First-principles data

gaseous CoCp(SMe2), name: (cyclopentadienyl)(dimethyl sulfide)cobalt / G0W0@ωB97X-D3(BJ)//ωB97X-D3(BJ) (remark: not checked against measurements) / binding energy of the occupied level numbered 13 from the HOMO, degenerate sets counted once 12.3 eV / binding energy of the occupied level numbered 14 from the HOMO, degenerate sets counted once 12.3 eV / binding energy of the occupied level numbered 15 from the HOMO, degenerate sets counted once 12.8 eV / binding energy of the occupied level numbered 16 from the HOMO, degenerate sets counted once 13.0 eV / binding energy of the occupied level numbered 17 from the HOMO, degenerate sets counted once 13.0 eV / binding energy of the occupied level numbered 18 from the HOMO, degenerate sets counted once 13.4 eV
gaseous WF2Cl3, name: trichlorodifluorotungsten / G0W0@ωB97X-D3(BJ)//ωB97X-D3(BJ) (remark: not checked against measurements) / binding energy of the occupied level numbered 13 from the HOMO, degenerate sets counted once 16.7 eV / binding energy of the occupied level numbered 14 from the HOMO, degenerate sets counted once 17.3 eV / binding energy of the occupied level numbered 15 from the HOMO, degenerate sets counted once 17.7 eV / binding energy of the occupied level numbered 16 from the HOMO, degenerate sets counted once 18.5 eV / binding energy of the occupied level numbered 17 from the HOMO, degenerate sets counted once 24.8 eV / binding energy of the occupied level numbered 18 from the HOMO, degenerate sets counted once 25.3 eV
gaseous Mo(tBu)Cl5, name: (tert-butyl)pentachloromolybdenum / G0W0@ωB97X-D3(BJ)//ωB97X-D3(BJ) (remark: not checked against measurements) / binding energy of the occupied level numbered 13 from the HOMO, degenerate sets counted once 13.7 eV / binding energy of the occupied level numbered 14 from the HOMO, degenerate sets counted once 13.8 eV / binding energy of the occupied level numbered 15 from the HOMO, degenerate sets counted once 14.3 eV / binding energy of the occupied level numbered 16 from the HOMO, degenerate sets counted once 14.7 eV / binding energy of the occupied level numbered 17 from the HOMO, degenerate sets counted once 14.9 eV / binding energy of the occupied level numbered 18 from the HOMO, degenerate sets counted once 16.1 eV
gaseous CoCp(CO)2, name: dicarbonyl(cyclopentadienyl)cobalt / G0W0@ωB97X-D3(BJ)//ωB97X-D3(BJ) (remark: not checked against measurements) / binding energy of the occupied level numbered 13 from the HOMO, degenerate sets counted once 16.0 eV / binding energy of the occupied level numbered 14 from the HOMO, degenerate sets counted once 18.0 eV / binding energy of the occupied level numbered 15 from the HOMO, degenerate sets counted once 18.4 eV / binding energy of the occupied level numbered 16 from the HOMO, degenerate sets counted once 18.5 eV / binding energy of the occupied level numbered 17 from the HOMO, degenerate sets counted once 18.9 eV / binding energy of the occupied level numbered 18 from the HOMO, degenerate sets counted once 22.9 eV
gaseous HfCp(NMe2), name: (cyclopentadienyl)(dimethylamido)hafnium / G0W0@ωB97X-D3(BJ)//ωB97X-D3(BJ) (remark: not checked against measurements; spin-contaminated) / binding energy of the occupied level numbered 13 from the HOMO, degenerate sets counted once 19.6 eV / binding energy of the occupied level numbered 14 from the HOMO, degenerate sets counted once 22.5 eV / binding energy of the occupied level numbered 15 from the HOMO, degenerate sets counted once 22.6 eV / binding energy of the occupied level numbered 16 from the HOMO, degenerate sets counted once 26.7 eV / binding energy of the occupied level numbered 17 from the HOMO, degenerate sets counted once 27.0 eV
gaseous Co(CO)2(NO)(PH3), name: dicarbonyl(nitrosyl)(phosphine)cobalt / G0W0@ωB97X-D3(BJ)//ωB97X-D3(BJ) (remark: not checked against measurements; spin-contaminated) / binding energy of the occupied level numbered 13 from the HOMO, degenerate sets counted once 14.9 eV / binding energy of the occupied level numbered 14 from the HOMO, degenerate sets counted once 15.8 eV / binding energy of the occupied level numbered 15 from the HOMO, degenerate sets counted once 15.8 eV / binding energy of the occupied level numbered 16 from the HOMO, degenerate sets counted once 16.1 eV / binding energy of the occupied level numbered 17 from the HOMO, degenerate sets counted once 16.4 eV / binding energy of the occupied level numbered 18 from the HOMO, degenerate sets counted once 17.0 eV
gaseous FeCl2(CO)4, name: tetracarbonyldichloroiron / G0W0@ωB97X-D3(BJ)//ωB97X-D3(BJ) (remark: not checked against measurements) / binding energy of the occupied level numbered 13 from the HOMO, degenerate sets counted once 20.7 eV / binding energy of the occupied level numbered 14 from the HOMO, degenerate sets counted once 23.6 eV / binding energy of the occupied level numbered 15 from the HOMO, degenerate sets counted once 36.6 eV
gaseous SiCl2(OH), name: dichloro(hydroxo)silicon / G0W0@ωB97X-D3(BJ)//ωB97X-D3(BJ) (remark: not checked against measurements) / binding energy of the occupied level numbered 13 from the HOMO, degenerate sets counted once 19.5 eV / binding energy of the occupied level numbered 14 from the HOMO, degenerate sets counted once 25.4 eV / binding energy of the occupied level numbered 15 from the HOMO, degenerate sets counted once 26.0 eV / binding energy of the occupied level numbered 16 from the HOMO, degenerate sets counted once 32.3 eV
gaseous CoCl2(NH3), name: amminedichlorocobalt / G0W0@ωB97X-D3(BJ)//ωB97X-D3(BJ) (remark: not checked against measurements) / binding energy of the occupied level numbered 13 from the HOMO, degenerate sets counted once 13.1 eV / binding energy of the occupied level numbered 14 from the HOMO, degenerate sets counted once 14.2 eV / binding energy of the occupied level numbered 15 from the HOMO, degenerate sets counted once 14.2 eV / binding energy of the occupied level numbered 16 from the HOMO, degenerate sets counted once 14.6 eV / binding energy of the occupied level numbered 17 from the HOMO, degenerate sets counted once 14.7 eV / binding energy of the occupied level numbered 18 from the HOMO, degenerate sets counted once 15.5 eV
gaseous GeCl2(NMe3), name: dichloro(trimethylamine)germanium / G0W0@ωB97X-D3(BJ)//ωB97X-D3(BJ) (remark: not checked against measurements) / binding energy of the occupied level numbered 13 from the HOMO, degenerate sets counted once 21.0 eV / binding energy of the occupied level numbered 14 from the HOMO, degenerate sets counted once 23.6 eV / binding energy of the occupied level numbered 15 from the HOMO, degenerate sets counted once 24.0 eV / binding energy of the occupied level numbered 16 from the HOMO, degenerate sets counted once 24.1 eV / binding energy of the occupied level numbered 17 from the HOMO, degenerate sets counted once 30.1 eV
gaseous WCp(CO)(NO), name: carbonyl(cyclopentadienyl)(nitrosyl)tungsten / G0W0@ωB97X-D3(BJ)//ωB97X-D3(BJ) (remark: not checked against measurements; a ground state's spin is unsure) / binding energy of the occupied level numbered 13 from the HOMO, degenerate sets counted once 17.9 eV / binding energy of the occupied level numbered 14 from the HOMO, degenerate sets counted once 18.2 eV / binding energy of the occupied level numbered 15 from the HOMO, degenerate sets counted once 18.7 eV / binding energy of the occupied level numbered 16 from the HOMO, degenerate sets counted once 20.8 eV / binding energy of the occupied level numbered 17 from the HOMO, degenerate sets counted once 23.3 eV / binding energy of the occupied level numbered 18 from the HOMO, degenerate sets counted once 27.7 eV
gaseous RuCpH(CO), name: carbonyl(cyclopentadienyl)hydridoruthenium / G0W0@ωB97X-D3(BJ)//ωB97X-D3(BJ) (remark: not checked against measurements) / binding energy of the occupied level numbered 13 from the HOMO, degenerate sets counted once 18.5 eV / binding energy of the occupied level numbered 14 from the HOMO, degenerate sets counted once 23.1 eV / binding energy of the occupied level numbered 15 from the HOMO, degenerate sets counted once 27.4 eV / binding energy of the occupied level numbered 16 from the HOMO, degenerate sets counted once 33.8 eV